Within r²SCAN, an O atom (bonded to 2 In and 1 Ga; 3.40 Å from the defect) at an O vacancy (charge 0; the missing O was bonded to 2 In and 2 Zn; nearest metals Zn at 1.7 Å, In at 1.7 Å, In at 2.3 Å, Zn at 3.0 Å and Ga at 3.5 Å) in non-crystalline In–Ga–Zn oxide with [In]:[Ga]:[Zn] = 1:1:2 (remark: not checked against measurements; a learned potential made the glass; the structure isn't a minimum in HSE06; with the core hole its sign may differ) is found to have a ΔE_B(O 1s, initial state) with respect to the pristine-film O average of 0.28 eV and an initial-state O 1s core-level binding energy shift relative to the same atom in the defect-free structure of 0.10 eV. gaseous ZnMe(O2CH) was studied in PBE0-D3(BJ), where its Zn-C bond distance, center to ligand equals 1.919 Å, its Zn-O bond distance, center to ligand equals 2.051 Å, its IAO atomic charge at the Zn centre equals 1.29 e and its Q_Bader of the central Zn equals 1.04 e. Within rev-vdW-DF2, CH3C(CH2)NH2 on Si-terminated CoSi2(111) (remark: this method missed its lab check on binding energies) is found to have a ΔG of adsorption at 200 °C and a pressure of 10 Pa, harmonic adsorbate model of 0.14 eV, a ΔG of adsorption at 300 °C and a pressure of 10 Pa, harmonic adsorbate model of 0.40 eV and a ΔG of adsorption at 400 °C and a pressure of 10 Pa, harmonic adsorbate model of 0.65 eV. Within r²SCAN+rVV10//rev-vdW-DF2, detachment of acac from BH in BHOC(CH3)(CHC(CH3)(O))* on Mo(110), with both fragments remaining adsorbed (acac: acetylacetonate) (remark: not checked against measurements) is found to have a Δ_rE for separately adsorbed species of -0.32 eV. Bis(acetylacetonato)dicarbonylruthenium adsorbed on a full inhibitor layer of acetic acid (bound by AcOH + OH* → C2H3O2* + H2O; 3.4 per nm²), less one molecule per cell, on a-SiO2 slab with 4.1 surface OH per nm² (1.45 nm² cell) was studied in transition-state theory on rev-vdW-DF2//r²SCAN+rVV10 (remark: not checked against measurements; one patch of a glass that a learned potential made; the slab has a lower form; with estimated vibrations), where its Arrhenius activation energy of molecular desorption at 250 °C equals 0.79 eV, its 150 °C rate constant for desorption as the intact molecule, as log10(k/s⁻¹) equals 9.3, its 250 °C rate constant for desorption as the intact molecule, as log10(k/s⁻¹) equals 11.1 and its 350 °C rate constant for desorption as the intact molecule, as log10(k/s⁻¹) equals 12.3. In3MgSr (I-4m2) (r2SCAN structure) was studied in LAK, where its a-axis ρ₀λ figure of merit in the constant-mean-free-path approximation equals 20.5 ×10⁻¹⁶ Ω m², its ρλ along the c axis at constant λ equals 51.0 ×10⁻¹⁶ Ω m² and its ρλ product (constant mean free path, from the direction-averaged conductivity) equals 25.6 ×10⁻¹⁶ Ω m². polar Pca2₁ Hf0.5Zr0.5O2 containing Sr on 3.12% of cation sites together with compensating O-site vacancies on 1.56% of O sites ((001) film at -2% biaxial strain, one quasi-random Zr16Hf15SrO63 cell, single domain, axis 1 the long one and 3 along the polarization as counted from fluorite) was studied in r²SCAN+rVV10, where its e33 (clamped-ion) equals 0.63 C/m², its ionic contribution to the piezoelectric coefficient e33 equals -1.60 C/m² and its clamped-ion elastic stiffness C33 equals 442 GPa. atomic F adsorbed on hydroxylated rutile SnO2(110), with 4.7 terminal OH and 4.7 bridging OH per nm² (coverage 0.78 per nm²) was studied in rev-vdW-DF2//r²SCAN+rVV10 (remark: not checked against measurements; depends on the slab's thickness; at best metastable, as a reacted form is lower in r2SCAN+rVV10), where its E_ads (negative for stable adsorption) equals -1.49 eV and its ΔE_ads relative to ½ F2(g) equals -0.31 eV. Within r²SCAN, an O atom (bonded to 4 In; 3.96 Å from the defect) at interstitial H (charge -1; as H on metal; nearest metals In at 1.9 Å, In at 2.1 Å, In at 2.9 Å, In at 3.2 Å and In at 3.7 Å) in non-crystalline In–Ga–Zn oxide with [In]:[Ga]:[Zn] = 3:1:1 (remark: not checked against measurements; a learned potential made the glass; usually not the lowest form at this charge; includes a lasting rearrangement of the glass; without the cell's charged background, about 0.2 eV higher per unit of positive charge; with the core hole its sign may differ) is found to have a ΔE_B(O 1s, initial state) with respect to the pristine-film O average of 0.05 eV and an initial-state O 1s core-level binding energy shift relative to the same atom in the defect-free structure of -0.14 eV. An interstitial H atom in β-CSi (3C polytype, charge 0, spin 1/2, about Cs symmetry, nucleus: Si with 1 H at 1.66 Å and 3 C at 1.82 Å, with the most spin) was studied in PBEsol on HSE06 geometries (remark: this charge is never the stable one; the cell is far too small for this state), where its net spin within the atom's Voronoi cell equals 0.090 electrons. Within r²SCAN+rVV10, a free-standing (101) film of 8 cation layers cut from polar orthorhombic (Pca21) ZrO2 (polar axis c, with 1 × (O replaced by NH) on each face per 37 Å² cell) (remark: not checked against measurements; it may have no barrier to the lower form; only metastable) is found to have a cation layer 1 effective coordination number (layers numbered from the +P face) of 5.2, a cation layer 2 effective coordination number (layers numbered from the +P face) of 6.7, a cation layer 3 effective coordination number (layers numbered from the +P face) of 6.6, a cation layer 4 effective coordination number (layers numbered from the +P face) of 6.6, a cation layer 5 effective coordination number (layers numbered from the +P face) of 6.4 and a cation layer 6 effective coordination number (layers numbered from the +P face) of 6.4. The removal of one surface atom as H2O(g) on hydroxylated bixbyite Y2O3(111), with 3.1 bridging OH per nm², after adsorbing 0.5 HF per nm² (1.94 nm² cell) was studied in HSE06//r²SCAN+rVV10 (remark: not checked against measurements; an upper bound), where its lowest removal energy found among the sites, with any ligands supplied by the surface equals 1.95 eV. the nickel–hafnium neutral-atom pair in isolation (lowest electronic state found, classical scattering by the repulsive part of the potential, by centre-of-mass energy) was studied in scalar-relativistic ωB97M-V (remark: not checked against measurements), where its diffusion cross section at 100 eV equals 3.94 Å², its diffusion cross section at 300 eV equals 2.61 Å², its diffusion cross section at 1000 eV equals 1.54 Å² and its diffusion cross section at 3000 eV equals 0.866 Å². Within optB86b-vdW on r²SCAN geometries, Si on N's site in TaN (P-6m2) (remark: not checked against measurements; may not be converged with the cell's size) is found to have a solution energy of Si relative to bulk Si and N2 of 6.07 eV. Within r²SCAN+rVV10, O-terminated TiN(111) with 1 ML O on the sites of the next N layer and H on 1/3 of the O atoms (0.93 nm² cell) is found to have an electronic work function (eWF) of 3.53 eV. Within r²SCAN + spin-orbit coupling + Boltzmann transport with a constant mean free path, cubic perovskite NbO3Sr (r2SCAN structure) (remark: the same calculation in r2SCAN missed its lab check) is found to have an ordinary low-field Hall coefficient R_H at 295 K (negative for electrons) of -3.09 ×10⁻¹⁰ m³/C.